Computed values

formula; case; functional; remark; Pb-Se distance (Pb with 5 neighbors) [Å]; shortest Pb-S distance (Pb with 5 neighbors) [Å]; longest Pb-S distance (Pb with 5 neighbors) [Å]; Ge-S distance (Ge with 5 neighbors) [Å]; shortest Ge-Se distance (Ge with 5 neighbors) [Å]; longest Ge-Se distance (Ge with 5 neighbors) [Å]
monolayer PbGeSSe in the SnS structure (Ge, Se above, Pb, S below); relaxed from a polar initial structure; r2SCAN+rVV10; not checked against measurements; 2.76; 2.81; 3.14; 2.39; 2.65; 3.30